Mn4GeS8 (R-3m), neutral S vacancy (3-fold site), 26-atom cell, from the pure elements; DFT-PBEsol; defect formation energy 1.00 eV
ScRh₃C (Pm3̄m, #221), neutral O interstitial (Oᵢ), 35-atom cell, from the pure elements; DFT-HSE06 (remark: doubtful: it includes the strain energy of another functional's geometry); defect formation energy -0.58 eV